gas-phase reaction WF5 → WF4 + F
functional: ωB97M-V//PBE0-D3(BJ)
bond dissociation enthalpy (BDE) at 298 K: 443.8 kJ mol⁻¹
Gibbs energy change on reaction at 298 K and 1 bar: 409 kJ mol⁻¹
Gibbs energy change on reaction at 500 K and 1 bar: 385 kJ mol⁻¹
Gibbs energy change on reaction at 700 K and 1 bar: 360 kJ mol⁻¹